Simulation summary

r2SCAN predicts that an In atom (bonded to 5 O and 1 H; to 5 O without the defect; 1.84 Å from the defect) at interstitial H (charge -1; as H on metal; nearest metals Zn at 1.7 Å, In at 1.8 Å, Ga at 3.0 Å, Zn at 3.0 Å and Ga at 3.5 Å) in amorphous InGaZnO4 quenched at 270 K/ps (remark: such values missed their lab check, which had only other elements; a learned potential made the glass; usually not the lowest form at this charge) has a ¹¹⁵In C_Q of -318 MHz and a ηQ of 0.80.